Computed values

| formula | symmetry | case | method | remark | result |
|---|---|---|---|---|---|
| wurtzite gallium mononitride | - | B_Ga–As_N, charge +2, C1 symmetry, local vibrational mode: the 3rd highest of 8, mostly of atoms other than the defect's B | r²SCAN | may lie within the host's longitudinal optical band | harmonic vibrational frequency shift on substituting ¹⁰B for the defect's ¹¹B 3.5 1/cm |
| alpha-quartz GeO2 | P3121 | N on O's site next to interstitial H, charge +1, C1 symmetry, local vibrational mode: the highest of 3, mainly a stretch of N-H | r²SCAN | - | H→D isotope shift of the defect's harmonic vibrational frequency -873.1 1/cm; harmonic isotopic frequency ratio ω_H/ωD (D substituted for the H atom of the defect) 1.367; harmonic ¹⁴N → ¹⁵N isotope shift for the defect N atom -7.3 1/cm |